Calculated properties

harmonic transition-state theory on RPBE//rev-vdW-DF2 predicts that the reaction H2* → 2 H* on Si-terminated C54-TiSi2(111) precovered with 17.6 H per nm² (1.36 nm² cell) (remark: the layer has a lower arrangement that the search missed; the barrier may be too high, as the path starts above the reactants' lowest state; the surface itself rearranges; the layer rearranges into a higher form than its reference, and a lower one may exist; the search may have missed a lower arrangement of the layer; may include a further rebuilding of the surface; DFT didn't follow the whole path) has a log10 of the reactive sticking coefficient at 300 °C, neglecting site blocking by the layer of -7.0.

r²SCAN molecular dynamics gives a recoiling O atom in SiO2 (α-quartz structure, bonded to 2 Si, 180-atom cell at 0 K, kicked about 3° off the line of one of its bonds, towards that neighbour, 3° from pointing at a bonded neighbour, 71° from the c axis, on a line that passes 0.1 Å from the Si atom 1.6 Å ahead, one trajectory after a recoil of 51.4 eV) (remark: the pseudopotentials are a few % off in the closest collision) an excess potential energy over the defect-free crystal at t = 27.94 fs of 28.96 eV, an excess potential energy over the defect-free crystal at t = 41.18 fs of 35.58 eV, an excess potential energy over the defect-free crystal at t = 63.21 fs of 38.18 eV, an excess potential energy over the defect-free crystal at t = 93.91 fs of 37.95 eV, an excess potential energy over the defect-free crystal at t = 141.69 fs of 34.93 eV and an excess potential energy over the defect-free crystal at t = 209.75 fs of 31.84 eV.

PBEsol ΔSCF on r²SCAN+rVV10 geometries predicts that a C atom (in C2H2; bonded to H and C, and to Cl of the surface) of reacted C2H2 (turned into C2H2Cl (with Cl from the slab, on Si)) on Cl/Si(100)-(2×1) (1 ML, one Cl per dimer atom) (adsorbed at an areal density of 0.85/nm²) (remark: not checked against measurements; other products may be lower; less sure, as electrons probably drifted into a level that the hole pulls down) has a shift in carbon 1s binding energy from that of carbon bonded to hydrogen and carbon in C2H2 vapor of -0.74 eV.

one-shot HSE06 on r²SCAN+rVV10 orbitals and geometries gives a freestanding Hf0.5Zr0.5O2 membrane with (100) faces and 6 cation layers, derived from the polar oIII polymorph (Pca2_1) (polar axis c, Hf and Zr in alternate planes, 1×2 cell, bare, doped with 1 N for O and 1 F for O per 51 Å² cell, dopants in the second cation layer at the face with the lower vacuum level before doping) (remark: not checked against measurements; the doped film is only metastable; the k-mesh can miss a band edge) an I_P at the higher-vacuum-level face (pre-doping) of 8.36 eV, an ionisation energy at the face with the lower vacuum level before doping of 7.79 eV, an electron affinity at the face with the higher vacuum level before doping of 3.56 eV, an EA on the side with the lower vacuum level before dopant incorporation of 3.00 eV and a calculated VBM–CBM gap (counting any surface states) of 4.79 eV.

DFT-HSE06 gives Mg on Hf's site next to Ta on Hf's site in HfO2 in Pca21 (charge 0, spin 1/2, about C1 symmetry, nucleus: O with 2 Hf at 1.99 to 2.08 Å and 1 Mg at 2.14 Å, 2.66 Å from the atom with the most spin) (remark: this charge is never the stable one; the electron may be partly the host's own) a smallest-magnitude principal value of the ¹⁷O hyperfine tensor of -0.08 MHz, an oxygen-17 hyperfine interaction tensor eigenvalue with the middle absolute value of 0.12 MHz, a ¹⁷O principal hyperfine coupling constant (largest in magnitude) of -19.3 MHz and a core contribution to the ¹⁷O Fermi contact term of 5.18 MHz.

RPBE at r²SCAN's lattice predicts that Sc on Si's site next to Si on C's site in 4H-SiC in P63mc (4H polytype, charge +4, Cs symmetry, atom: the defect's Si, with 4 C, 1 Sc and 3 Si as neighbours) (remark: further local modes may be missing) has an Einstein wavenumber ν̃_E in the stiffest direction with the remaining atoms held fixed of 567 cm-1.

RPBE//rev-vdW-DF2 predicts that the ALD surface step MoO2Br2* + B* → MoO2Br* + BBr* on Mo(110) with 23.2 nm⁻² of preadsorbed B (surface cell area 1.12 nm²) has a change in apparent activation energy relative to the clean surface, both measured from the gas phase of 1.81 eV.

transition-state theory with Eckart tunneling on r²SCAN-D4//ωB97X-D3(BJ) predicts that the gas-phase reaction Mo(OH)2F4 + H2O → Mo(OH)3F3 + HF (remark: the same calculation in ωB97M-V missed its lab check on rates) has a log10 k_HPL at 100 °C (k in cm³/molecule/s) of -19.7, a log10 k_HPL at 200 °C (k in cm³/molecule/s) of -18.6, a log10 k_HPL at 300 °C (k in cm³/molecule/s) of -17.8 and a log10 k_HPL at 400 °C (k in cm³/molecule/s) of -17.3.

DFT-r2SCAN predicts that the fluorine-indium pair (F_i–In_Ga) in wurtzite gallium nitride (in the q = -1 charge state) has an avg. Bader charge (2 N sites, 1.9 Å from defect center) of -1.57 e, an avg. Bader charge (2 Ga sites, 2.3 Å from defect center) of 1.69 e, a QTAIM charge of a single N atom 2.6 Å away from the defect centre of -1.61 e, an avg. Bader charge (2 Ga sites, 2.6 Å from defect center) of 1.61 e, an avg. Bader charge (2 N sites, 2.9 Å from defect center) of -1.60 e and a QTAIM charge of a single N atom 3.1 Å away from the defect centre of -1.61 e.

CCSD(T)//ωB97X-D3(BJ) gives the gas-phase dissociation InMe2(NMe3) → InMe2 + NMe3 (remark: not checked against measurements) an energy required to break the bond at T = 0 K of 0.76 eV.

ωB97M-V/SMD//B3LYP-D4 gives the third transition state in the aqueous cleavage of the Zr-O bond of Zr(OH)3-OZr(OH)3 (a cluster model of ZrO2) by oxalic acid (3 further explicit waters, etchant at 1 mol/L, a path on which the metal first binds the new group; at this point: Zr-O breaks) a Zr–O(leaving group) Wiberg bond index of 0.06, an IAO partial charge of the central Zr of 1.81 e and a leaving-oxygen IAO charge of -0.82 e.

DFT-r2SCAN gives yttrium substituting for tantalum (YTa) in Ta4N5 in I4/m an Y Bader charge of 1.86 e, an atomic magnetic moment of yttrium of 0 μB, a relaxation volume ΔV_rel of 8.2 Å3 and a shortest yttrium-nitrogen distance of 2.22 Å.

RPBE//rev-vdW-DF2 predicts that NH3* → NH2* + H* on N-precovered, Si-terminated TaSi2(10-12) (7.9 N/nm²) (surface cell area 1.53 nm²) (remark: the barrier may be too high, as the path starts above the reactants' lowest state; the surface itself rearranges; the layer rearranges into a higher form than its reference, and a lower one may exist; the search may have missed a lower arrangement of the layer; may include a further rebuilding of the surface; any barrier to entering the layer is left out) has an E_a,app (from the gas-phase reactant) of 0.35 eV.

r²SCAN on r²SCAN+rVV10 geometries predicts that a free-standing (010) film of 6 cation layers cut from polar orthorhombic (Pca21) Hf0.5Zr0.5O2 (polar axis c, Hf and Zr in alternate planes, 2×1 cell, bare, doped with 1 Ti for Hf per 53 Å² cell, dopants in the second cation layer) (remark: the same calculation in r2SCAN+rVV10 missed its lab check) has a segregation energy relative to the slab center (negative = favorable) of -0.352 eV per Ti.

RPBE//rev-vdW-DF2 gives AlCl3/RuAl(110) with mixed Al/Ru termination (remark: the same calculation in rev-vdW-DF2 missed its lab check on binding energies) a Gibbs free energy change on adsorption (harmonic) at 200 °C and 10 Pa of 0.03 eV, a Gibbs free energy change on adsorption (harmonic) at 300 °C and 10 Pa of 0.28 eV and a Gibbs free energy change on adsorption (harmonic) at 400 °C and 10 Pa of 0.52 eV.

DD-r²SCAN gives Mg on Sc's site next to interstitial H in cubic Sc2O3 in Ia-3 (in its lowest form at each charge) (remark: the pair may not be bound; its two charges lie on unlike sites or axes; not checked against measurements) a transition level ε(0/2-) measured from the VBM of 4.71 eV, a pressure coefficient of the energy separation from the VBM up to the (0/-2) level of 10 meV/GPa and a pressure dependence of the (0/-2) level depth below E_C, d(E_C − E_T)/dP of -2 meV/GPa.

HSE06-D3(BJ)//r²SCAN+rVV10 with a ωB97M-V cluster correction gives the reaction N-SiCl3* + NH2 → N-SiCl2(NH2)* + Cl (ligand's substitution by a radical; following N-H* + SiCl4 → N-SiCl3* + HCl; the grafted Si is bonded to one NH of the surface) on β-Si3N4(0001) bearing 6.0 NH2 groups and 6.0 NH groups per nm² (1.50 nm² surface cell) (remark: not checked against measurements) an energy of the separated products relative to the separated reactants of 0.01 eV.

DFT-r2SCAN predicts that an O atom (bonded to 3 Ga; 2.66 Å from the defect) at an O vacancy (charge 0; the missing O was bonded to 3 Ga; nearest metals Ga at 1.5 Å, Ga at 1.5 Å, Ga at 2.4 Å, Ga at 2.9 Å and Ga at 3.3 Å) in amorphous gallium zinc oxide with an atomic Ga:Zn ratio of 5:1 (remark: not checked against measurements; a learned potential made the glass; with the core hole its sign may differ) has an O 1s BE shift (initial state only) vs. mean O BE of the defect-free film of -0.27 eV and an O 1s binding energy shift in the initial-state approximation, relative to the same atom without the defect of -0.09 eV.

r²SCAN on HSE06 geometries gives rhodium substituting for aluminum (RhAl) in alpha-alumina (charge +1, spin 1/2, about C1 symmetry, nucleus: O with 3 Al at 1.86 to 2.01 Å and 1 Rh at 1.94 Å, 1.94 Å from the atom with the most spin) a ¹⁷O quadrupole coupling constant of -4.62 MHz and a Voronoi spin population of the atom of 0.072 electrons.

RPBE//rev-vdW-DF2 predicts that the decomposition of chemisorbed or physisorbed SiClI3 to surface-bound SiI3 and Cl on Co/Si-terminated CoSi2(110) (remark: not checked against measurements) has a surface reaction energy ΔE, each adsorbate in its own cell of -0.96 eV.

rev-vdW-DF2 gives a supported Mg_5 cluster on bare GaAs(110) (most stable configuration found, no reaction with the surface) (remark: the same calculation in r2SCAN+rVV10 missed its lab check; a cluster changed between flat and heaped in this method; the flat form isn't level) a binding energy per atom relative to isolated adatoms (positive = bound) of 0.04 eV, an E_form per atom (vs. bulk metal) of 0.04 eV, a binding energy per atom relative to free atoms (positive = bound) of 1.33 eV and an energy to split into supported clusters of 3 and 2 atoms of 0.54 eV.

B3LYP-D4/C-PCM predicts that the second intermediate in the aqueous cleavage of the Si-O bond of SiF3-OSn(OH)3 (a cluster model of a silicate of Sn) by HF with H3O⁺ (3 further explicit waters, etchant at 1 mol/L, its parts already together, associative path; at this point: adduct) has a Si–O_LG distance (LG: leaving group) of 1.698 Å.

rev-vdW-DF2 gives the reaction RhCl(CO)2* + O* → RhCl(CO)* + CO2* on Rh(211) precovered with 7.5 O per nm² (1.07 nm² cell) (remark: this method missed its lab check on clean surfaces' barriers; the layer rearranges into a higher form than its reference, and a lower one may exist; the barrier may be too high, as the path starts above the reactants' lowest state; the barrier may be too low, as DFT didn't follow the whole path) an E_act vs. separately adsorbed reactants of 1.70 eV.

r²SCAN+rVV10 on rev-vdW-DF2 geometries gives an ordered monolayer of the carboxylic acid C5H10O2 (R-COOH → RCOO* + ½ H2, R = butyl) on bare WC(0001), ending in W (5.47 molecules/nm², 2 per cell) (remark: this kind of calculation missed its lab check; such changes were mostly too negative; a carboxylate has bent over, and binds through its carbon too) a work function change upon coating of -1.41 eV.